Computed values

Calculations on PbCdSe2 (R3m) with PBE yield a harmonic mean of the directional hole effective masses of 0.633 m_0.
Calculations on AlBGa4P6 (Cm, No. 8) with PBEsol yield a harmonic mean of the directional hole effective masses of 0.297 m_0.
With PBEsol, we obtain for lanthanum scandate (C2/m, No. 12) (-1.5% isotropic strain within the (100) plane) a harmonic mean of the directional hole effective masses of 1.577 m_0, an E(ε) − E(0) of 4.805 meV per atom and an average in-plane stress (tensile positive) of -3.178 GPa.
Calculations on GaO3Sc (Cm, No. 8) (applied [001]–[010] shear of +3.6%) with rev-vdW-DF2 (remark: doubtful) yield a harmonic mean of the directional hole effective masses of 2.119 m_0.
With PBE, we obtain for SnMgO2 (Pm) (remark: doubtful) a harmonic mean of the directional hole effective masses of 4.956 m_0.
Calculations on mercuric sulfate (F-43m, No. 216) with PBE (remark: doubtful) yield a harmonic mean of the directional hole effective masses of 7.180 m_0.
With r2SCAN, we obtain for O3SnZn2 (P3m1, No. 156) (remark: doubtful: the gap is so narrow that the bands may be inverted) a harmonic mean of the directional hole effective masses of 0.763 m_0.
With PBEsol, we obtain for K4P2Zn (C222_1, No. 20) (remark: doubtful) a harmonic mean of the directional hole effective masses of 4.935 m_0.
Calculations on a nanosheet of tungsten diselenide (ε_biax = +1% in plane) with WC yield a harmonic mean of the directional hole effective masses of 0.411 m_0.
With PBE, we obtain for Cd5Pb3Te8 (Cm, No. 8) a harmonic mean of the directional hole effective masses of 0.661 m_0.
With PBEsol, we obtain for CdO7Zn6 (Imm2, No. 44) (+1.6% isotropic strain within the (010) plane) (remark: doubtful: the gap is so narrow that the bands may be inverted) a harmonic mean of the directional hole effective masses of 0.199 m_0.
Calculations on C2SiSn (P3m1, No. 156) with PBEsol yield a harmonic mean of the directional hole effective masses of 0.512 m_0, a Hill shear modulus of 117.6 GPa, an E_VRH of 286.6 GPa, an elastic stiffness c11 of 340.4 GPa and an elastic stiffness c12 of 93.12 GPa.
With PBE+D3, we obtain for Rb2LuAgI6 (Fm-3m) (on the lattice of K2LuAgI6) a harmonic mean of the directional hole effective masses of 0.471 m_0.
With r2SCAN, we obtain for CrNbO4 (Cmcm) (on the lattice of CrVO4) (remark: doubtful) a harmonic mean of the directional hole effective masses of 2.763 m_0.
With PBE, we obtain for NbO5V (Pm, No. 6) (+0.8% isotropic strain within the (001) plane) a harmonic mean of the directional hole effective masses of 2.064 m_0.
Calculations on Ba2SrHf3O9 (P4/mmm) with PBEsol (remark: doubtful) yield a harmonic mean of the directional hole effective masses of 1.235 m_0.
Calculations on stannic oxide (P3_221, No. 154) with LDA (remark: doubtful) yield a harmonic mean of the directional hole effective masses of 0.969 m_0.
Calculations on cinnabar-type mercuric selenide (in the HgS lattice) with r2SCAN yield a harmonic mean of the directional hole effective masses of 0.603 m_0. In experiments on unstrained HgSe (zinc blende, F-43m), the hole mass is 0.78 m_e (single value).
With PBEsol, we obtain for Hf2O8TiZr (P-42m, No. 111) (uniaxially strained by +0.75% along [100]) (remark: doubtful) a harmonic mean of the directional hole effective masses of 2.352 m_0.
Calculations on MoSeTe (Pm, No. 6) with PBE+D2 yield a harmonic mean of the directional hole effective masses of 1.586 m_0.
Calculations on Ga4In4SSe7 (P3m1, No. 156) (+1.5% isotropic strain within the (0001) plane) with revPBE+D3(BJ) yield a harmonic mean of the directional hole effective masses of 0.239 m_0.
With r2SCAN, we obtain for ScInGa2O6 (R3) (remark: doubtful) a harmonic mean of the directional hole effective masses of 2.207 m_0.
Calculations on Sr2HfZrO6 (I4/m) with BLYP (remark: doubtful) yield a harmonic mean of the directional hole effective masses of 2.386 m_0.
Calculations on C2SiZr (P3m1, No. 156) with LDA yield a harmonic mean of the directional hole effective masses of 0.516 m_0.
With PBEsol, we obtain for MgN2SrZn (P2/c, No. 13) a harmonic mean of the directional hole effective masses of 0.351 m_0.
Calculations on PZT 50/50 (Pmm2, No. 25) (+1.6% equibiaxial strain in (001), other strain components zero) with PBEsol (remark: doubtful) yield a harmonic mean of the directional hole effective masses of 0.558 m_0.
With PBE, we obtain for CdSSeZn (Pm, No. 6) (uniaxially strained by +1% along [010]) a harmonic mean of the directional hole effective masses of 0.253 m_0, an E(ε) − E(0) of 0.397 meV per atom and a longitudinal stress in uniaxial tension (+) or compression (−) of 0.595 GPa.
Calculations on ZrNbNO3 (P21) with SCAN yield a harmonic mean of the directional hole effective masses of 1.796 m_0.
Calculations on hafnium titanate (P-4m2, No. 115) with PBEsol (remark: doubtful) yield a harmonic mean of the directional hole effective masses of 1.147 m_0.
Calculations on LaO6Sc2Y (P-3m1, No. 164) (applied [11-20]–[0001] shear of +3.6%) with PBEsol (remark: doubtful) yield a harmonic mean of the directional hole effective masses of 1.634 m_0.
Calculations on WMo3S8 (Imm2) (-1.2% biaxial strain in the (010) plane) with PBE+D3(BJ) yield a harmonic mean of the directional hole effective masses of 0.753 m_0, an E(ε) − E(0) of 4.668 meV per atom and an average in-plane stress (tensile positive) of -3.534 GPa.
Calculations on Al8SSe3Te4 (P3m1, No. 156) (-1.2% isotropic strain within the (0001) plane) with PBE+D3(BJ) yield a harmonic mean of the directional hole effective masses of 0.333 m_0, an E(ε) − E(0) of 2.648 meV per atom and an average in-plane stress (tensile positive) of -1.237 GPa.